Calculated properties

P overlayer of adatoms on Al-terminated NiAl(100), slab area 1.0 × 10⁻¹⁴ cm² per cell by rev-vdW-DF2 -> work function (1.0 per nm²) 4.35 eV, mean Bader charge per adsorbate (1.0 per nm²) -1.81 e, work function (4.0 per nm²) 4.77 eV, mean Bader charge per adsorbate (4.0 per nm²) -1.77 e, work function (6.0 per nm²) 5.07 eV, mean Bader charge per adsorbate (6.0 per nm²) -1.75 e
cubic AuAl2 [Fm-3m], substrate-free layer, 1.06 nm thick, parallel to the (110) plane, 5-atomic-layer-thick film by r2SCAN meta-GGA (remark: this method missed its lab check on elements' work functions) -> work function 4.66 eV